L12 Ni3Fe [Pm-3m], Mo substituting for Fe, 11.1% Mo by r²SCAN -> density of states within about 0.4 eV of the Fermi level 0.583 states/eV per atom, spin polarisation near the Fermi level -44.76 %, net spin moment of the cell 42 μB, largest spin moment on one atom 3.359 μB
Cu6InO8 [I4/mmm, No. 139], P atom occupying an O lattice site, 1 in 16 by HSE -> density of states within about 0.4 eV of the Fermi level 0.269 states/eV per atom
Al3SbAs2 [Cmcm, No. 63] by GGA-PBEsol -> density of states within about 0.4 eV of the Fermi level 0.303 states/eV per atom, shear modulus (Hill average) 30.66 GPa, Young's modulus (Hill average) 81.47 GPa, highest zone-centre vibration of the computed cell 359.0 cm⁻¹, energy of mixing from AlAs and AlSb in the P63/mmc structure 14.61 meV/atom, Poisson's ratio (Hill average) 0.329
LaPdZnGe2 [I-4m2, No. 119], Ni atom occupying a Zn lattice site, 1 in 5 by optPBE-vdW -> density of states within about 0.4 eV of the Fermi level 0.372 states/eV per atom